{"formula": "Ni4LaCaSi2", "sg": "P-6m2", "xc": "r2SCAN meta-GGA", "ratio of absorption cross-section to particle volume for a small sphere suspended in water at wavelengths of 400 to 700 nm [μm²/μm³]": 24, "ratio of absorption cross-section to particle volume for a small sphere suspended in water at wavelengths of 700 to 1350 nm [μm²/μm³]": 6.2}
{"formula": "Ag3Pd2Ca2", "sg": "C2/m", "xc": "r2SCAN meta-GGA", "ratio of absorption cross-section to particle volume for a small sphere suspended in water at wavelengths of 400 to 700 nm [μm²/μm³]": 29, "ratio of absorption cross-section to particle volume for a small sphere suspended in water at wavelengths of 700 to 1350 nm [μm²/μm³]": 6.7}
{"formula": "GaInAu6", "sg": "P4/mmm", "xc": "r2SCAN meta-GGA", "ratio of absorption cross-section to particle volume for a small sphere suspended in water at wavelengths of 400 to 700 nm [μm²/μm³]": 23, "ratio of absorption cross-section to particle volume for a small sphere suspended in water at wavelengths of 700 to 1350 nm [μm²/μm³]": 2.9}
{"formula": "Sn2Na5", "sg": "R-3m", "xc": "r2SCAN meta-GGA", "ratio of absorption cross-section to particle volume for a small sphere suspended in water at wavelengths of 400 to 700 nm [μm²/μm³]": 11, "ratio of absorption cross-section to particle volume for a small sphere suspended in water at wavelengths of 700 to 1350 nm [μm²/μm³]": 8.3}
{"formula": "PtHoAs", "sg": "P63/mmc", "xc": "r2SCAN meta-GGA", "ratio of absorption cross-section to particle volume for a small sphere suspended in water at wavelengths of 400 to 700 nm [μm²/μm³]": 16, "ratio of absorption cross-section to particle volume for a small sphere suspended in water at wavelengths of 700 to 1350 nm [μm²/μm³]": 5.8}
{"formula": "CoMo2", "sg": "I4/mcm", "xc": "r2SCAN meta-GGA", "ratio of absorption cross-section to particle volume for a small sphere suspended in water at wavelengths of 400 to 700 nm [μm²/μm³]": 7.9, "ratio of absorption cross-section to particle volume for a small sphere suspended in water at wavelengths of 700 to 1350 nm [μm²/μm³]": 2.9}
{"formula": "RuAg2O4", "sg": "C2/m", "xc": "r2SCAN meta-GGA", "ratio of absorption cross-section to particle volume for a small sphere suspended in water at wavelengths of 400 to 700 nm [μm²/μm³]": 22, "ratio of absorption cross-section to particle volume for a small sphere suspended in water at wavelengths of 700 to 1350 nm [μm²/μm³]": 9.1}
{"formula": "Sr2In3Sn3", "sg": "Pmmm", "xc": "r2SCAN meta-GGA", "ratio of absorption cross-section to particle volume for a small sphere suspended in water at wavelengths of 400 to 700 nm [μm²/μm³]": 12, "ratio of absorption cross-section to particle volume for a small sphere suspended in water at wavelengths of 700 to 1350 nm [μm²/μm³]": 2.5}
{"formula": "Zr5Si3", "sg": "I4/mcm", "xc": "r2SCAN meta-GGA", "ratio of absorption cross-section to particle volume for a small sphere suspended in water at wavelengths of 400 to 700 nm [μm²/μm³]": 15, "ratio of absorption cross-section to particle volume for a small sphere suspended in water at wavelengths of 700 to 1350 nm [μm²/μm³]": 6.6}
{"formula": "Ga3FeTa2", "sg": "P63/mmc", "xc": "r2SCAN meta-GGA", "ratio of absorption cross-section to particle volume for a small sphere suspended in water at wavelengths of 400 to 700 nm [μm²/μm³]": 12, "ratio of absorption cross-section to particle volume for a small sphere suspended in water at wavelengths of 700 to 1350 nm [μm²/μm³]": 4.9}
{"formula": "Nb15W", "sg": "Cmmm", "xc": "r2SCAN meta-GGA", "ratio of absorption cross-section to particle volume for a small sphere suspended in water at wavelengths of 400 to 700 nm [μm²/μm³]": 13, "ratio of absorption cross-section to particle volume for a small sphere suspended in water at wavelengths of 700 to 1350 nm [μm²/μm³]": 4.7}
{"formula": "GdP", "sg": "Fm-3m", "xc": "r2SCAN meta-GGA", "ratio of absorption cross-section to particle volume for a small sphere suspended in water at wavelengths of 400 to 700 nm [μm²/μm³]": 13, "ratio of absorption cross-section to particle volume for a small sphere suspended in water at wavelengths of 700 to 1350 nm [μm²/μm³]": 4.6}
{"formula": "Nb2CS2", "sg": "R-3m", "xc": "r2SCAN+rVV10", "ratio of absorption cross-section to particle volume for a small sphere suspended in water at wavelengths of 400 to 700 nm [μm²/μm³]": 11, "ratio of absorption cross-section to particle volume for a small sphere suspended in water at wavelengths of 700 to 1350 nm [μm²/μm³]": 11}
{"formula": "Zr3SrN4", "sg": "P63/mmc", "xc": "r2SCAN meta-GGA", "ratio of absorption cross-section to particle volume for a small sphere suspended in water at wavelengths of 400 to 700 nm [μm²/μm³]": 33, "ratio of absorption cross-section to particle volume for a small sphere suspended in water at wavelengths of 700 to 1350 nm [μm²/μm³]": 7.4}
{"formula": "CaAg2ZnGa", "sg": "Imm2", "xc": "r2SCAN meta-GGA", "ratio of absorption cross-section to particle volume for a small sphere suspended in water at wavelengths of 400 to 700 nm [μm²/μm³]": 25, "ratio of absorption cross-section to particle volume for a small sphere suspended in water at wavelengths of 700 to 1350 nm [μm²/μm³]": 3.7}
{"formula": "CdEu3O", "sg": "Pm-3m", "xc": "r2SCAN+rVV10", "ratio of absorption cross-section to particle volume for a small sphere suspended in water at wavelengths of 400 to 700 nm [μm²/μm³]": 29, "ratio of absorption cross-section to particle volume for a small sphere suspended in water at wavelengths of 700 to 1350 nm [μm²/μm³]": 12}
{"formula": "V5As", "sg": "Cmmm", "xc": "r2SCAN meta-GGA", "ratio of absorption cross-section to particle volume for a small sphere suspended in water at wavelengths of 400 to 700 nm [μm²/μm³]": 9.7, "ratio of absorption cross-section to particle volume for a small sphere suspended in water at wavelengths of 700 to 1350 nm [μm²/μm³]": 3.6}
{"formula": "SnZn3Pt4Ba2", "sg": "P-4m2", "xc": "r2SCAN meta-GGA", "ratio of absorption cross-section to particle volume for a small sphere suspended in water at wavelengths of 400 to 700 nm [μm²/μm³]": 24, "ratio of absorption cross-section to particle volume for a small sphere suspended in water at wavelengths of 700 to 1350 nm [μm²/μm³]": 5.2}
{"formula": "Zr2BSe", "sg": "R-3m", "xc": "r2SCAN meta-GGA", "ratio of absorption cross-section to particle volume for a small sphere suspended in water at wavelengths of 400 to 700 nm [μm²/μm³]": 13, "ratio of absorption cross-section to particle volume for a small sphere suspended in water at wavelengths of 700 to 1350 nm [μm²/μm³]": 8.1}
{"formula": "Al4Zn3PdLa2", "sg": "P-4m2", "xc": "r2SCAN meta-GGA", "ratio of absorption cross-section to particle volume for a small sphere suspended in water at wavelengths of 400 to 700 nm [μm²/μm³]": 17, "ratio of absorption cross-section to particle volume for a small sphere suspended in water at wavelengths of 700 to 1350 nm [μm²/μm³]": 5.9}
{"formula": "hexagonal TaB2", "xc": "r2SCAN meta-GGA", "ratio of absorption cross-section to particle volume for a small sphere suspended in water at wavelengths of 400 to 700 nm [μm²/μm³]": 17, "ratio of absorption cross-section to particle volume for a small sphere suspended in water at wavelengths of 700 to 1350 nm [μm²/μm³]": 2.3}
{"formula": "ZrSc2", "sg": "Cmcm", "xc": "r2SCAN meta-GGA", "ratio of absorption cross-section to particle volume for a small sphere suspended in water at wavelengths of 400 to 700 nm [μm²/μm³]": 15, "ratio of absorption cross-section to particle volume for a small sphere suspended in water at wavelengths of 700 to 1350 nm [μm²/μm³]": 4.9}
{"formula": "MoW6Nb", "sg": "P4/mmm", "xc": "r2SCAN meta-GGA", "ratio of absorption cross-section to particle volume for a small sphere suspended in water at wavelengths of 400 to 700 nm [μm²/μm³]": 11, "ratio of absorption cross-section to particle volume for a small sphere suspended in water at wavelengths of 700 to 1350 nm [μm²/μm³]": 4.6}
{"formula": "BaIn4Ga", "sg": "Cmcm", "xc": "r2SCAN meta-GGA", "ratio of absorption cross-section to particle volume for a small sphere suspended in water at wavelengths of 400 to 700 nm [μm²/μm³]": 12, "ratio of absorption cross-section to particle volume for a small sphere suspended in water at wavelengths of 700 to 1350 nm [μm²/μm³]": 3.1}